{"compound": "amorphous Zr41Si11N48 with one Zr atom replaced by Sn", "system": "mean over sites", "method": "PBEsol on r²SCAN geometries", "remark": "not checked against measurements; a learned potential made the glass; some hops end in hardly any well; sites were chosen for an easy hop of the host's atom", "ΔE‡ for the hop into a neighboring Zr vacancy [eV]": 0.96}
{"compound": "amorphous Zr41Si11N48 with one Zr atom replaced by Zn", "system": "mean over sites", "method": "PBEsol on r²SCAN geometries", "remark": "not checked against measurements; a learned potential made the glass; other atoms move most in some hops; some hops don't start from their lowest state; only 2 sites gave a value; sites were chosen for an easy hop of the host's atom", "ΔE‡ for the hop into a neighboring Zr vacancy [eV]": 0.45}